Simulation summary

r²SCAN+rVV10 gives Ag2U3S8 (C2/m) a magnetisation of 0.073 T.
DFT (r2SCAN) gives Eu2YbTaO6 (No. 12) a magnetisation of 1.10 T and a spin polarisation at Fermi level of 100 %.
DFT (r2SCAN) predicts that V2Ni3Rh4 (No. 12) has a magnetisation of 0.14 T and a spin polarisation at Fermi level of -28 %.
DFT (r2SCAN) predicts that TiZn2 (No. 227) has a magnetisation of 0.35 T and a spin polarisation at Fermi level of 23 %.
DFT (r2SCAN) gives MnZr2S4 (No. 8) a magnetisation of 0.24 T and a spin polarisation at Fermi level of -56 %.
r²SCAN+U predicts that Ag2NiGaF8 (P2/m) has a magnetisation of 0.22 T.
r²SCAN+U predicts that Li2WF6 (No. 136) has a magnetisation of 0.23 T.
r²SCAN+U predicts that Cu3GeO4 (No. 31) has a magnetisation of 0.13 T and a spin polarisation at Fermi level of -100 %.
r²SCAN+U gives NaCeMgBr6 (No. 163) a magnetisation of 0.040 T.
DFT (r2SCAN) predicts that Ti2FeCo (No. 123) has a magnetisation of 0.22 T and a spin polarisation at Fermi level of 52 %.
r²SCAN+U gives NaMg2TiF8 (No. 65) a magnetisation of 0.082 T.
r²SCAN+U predicts that Ni2PdNpO8 (No. 65) has a magnetisation of 0.44 T and a spin polarisation at Fermi level of 96 %.
DFT (r2SCAN) predicts that RhPt6Au (No. 123) has a magnetisation of 0.32 T and a spin polarisation at Fermi level of -18 %.
DFT (r2SCAN) predicts that Sc4CP2 (No. 55) has a magnetisation of 0.11 T and a spin polarisation at Fermi level of 3 %.
r²SCAN+U+rVV10 predicts that RbZnCrCl6 (No. 149) has a magnetisation of 0.14 T.
DFT (r2SCAN) gives Nb2Co12P7 (No. 174) a magnetisation of 0.49 T and a spin polarisation at Fermi level of 3 %.
DFT (r2SCAN) gives VMo3Ga2C2 (No. 156) a magnetisation of 0.055 T and a spin polarisation at Fermi level of 13 %.
DFT (r2SCAN) gives Sr2CaPaO6 (No. 14) a magnetisation of 0.074 T and a spin polarisation at Fermi level of -99 %.
r²SCAN+rVV10 predicts that RbNiUSe3 (Cmcm) has a magnetisation of 0.073 T and a spin polarisation at Fermi level of 100 %.
r²SCAN+U+rVV10 gives Rb3Cu2MnBr8 (No. 164) a magnetisation of 0.11 T and a spin polarisation at Fermi level of 100 %.
DFT (r2SCAN) gives Li2Tl3NpF9 (No. 164) a magnetisation of 0.15 T.
r²SCAN+rVV10 gives KCeVS4 (No. 11) a magnetisation of 0.13 T and a spin polarisation at Fermi level of 100 %.
r²SCAN+U gives Ti5O8 (P1) a magnetisation of 0.22 T.
DFT (r2SCAN) predicts that CaNb(BO3)2 (No. 148) has a magnetisation of 0.11 T.